amorphous La2Si2O7, reaction La-O + H2O → La-OH + H-O of one molecule with one La-O bond, at one 2.43 Å bond picked as typical, with the attacked La bonded to 8 O, and the leaving O to 1 Si and 2 La at angles of 108° and 157° to the bond, before the molecule comes by r2SCAN+rVV10 (remark: a learned potential made the glass) -> partial charge of the attacked lanthanum from Bader analysis 2.26 e, Bader charge q(O) of the leaving atom -1.55 e
amorphous LaAlO3 network, reaction La-O + NH3 → La-NH2 + H-O of one molecule with one La-O bond, at one 2.33 Å bond picked as typical, with the attacked La bonded to 7 O, and the leaving O to 1 Al and 2 La at angles of 98° and 131° to the bond, with the molecule beside it, before it reacts by r2SCAN+rVV10 (remark: a learned potential made the glass; other bonds change too) -> partial charge of the attacked lanthanum from Bader analysis 2.13 e, Bader charge q(O) of the leaving atom -1.52 e, QTAIM charge of the molecule's N atom -1.51 e, QTAIM charge of the transferred H atom 0.46 e
amorphous La2O3 network, reaction La-O + HF → La-F + H-O of one molecule with one La-O bond, at one 2.39 Å bond picked as typical, with the attacked La bonded to 6 O, and the leaving O to 4 La at angles of 91°, 99° and 159° to the bond, in the product by r2SCAN+rVV10 (remark: a learned potential made the glass; other bonds change too; the molecule falls apart with no barrier; the attacked bond doesn't fully break) -> partial charge of the attacked lanthanum from Bader analysis 2.10 e, Bader charge q(O) of the leaving atom -1.39 e, QTAIM charge of the molecule's F atom -0.84 e, QTAIM charge of the transferred H atom 0.62 e